{"compound": "InGa4AlP6", "space_group": "R3", "system": "-1% biaxial strain in the (0001) plane", "method": "GGA-PBEsol", "softest optical mode frequency at q = 0 (negative if unstable) [cm^-1]": 67.95, "mean high-frequency relative permittivity": 10.14, "direction-averaged n(0)": 3.184}